First-principles data

MACE-MPA-0 (machine-learned potential) predicts that calcium titanium oxide (CaTi2O5) [C2] has a ΔHf of -3.24 eV/atom. LAK gives platinum palladium nickel silicide (PtPdNi2Si2) [P4mm] a ΔHf of -0.57 eV/atom. HSE06+D3(BJ) predicts that TiZr2S2Se4 [P3m1] has a ΔHf of -1.53 eV/atom. r²SCAN predicts that Ni6Ge2Si [P-62m] (remark: doubtful: it includes the strain energy of another functional's geometry) has a ΔHf of -0.38 eV/atom. LDA gives Zn3PbSe3Te [P3m1] a ΔHf of -0.45 eV/atom. HSE06 gives Mn2FePb [F-43m] (remark: not the ground state) a ΔHf of 0.34 eV/atom. SOGGA predicts that niobium germanide (NbGe2) [Fddd] has a ΔHf of -0.48 eV/atom. In experiments on NbGe2 (P6222), the formation enthalpy is -20.8 kcal/mol (298 K). r²SCAN predicts that WZr2Ge2Si4 [C222] has a ΔHf of -0.36 eV/atom.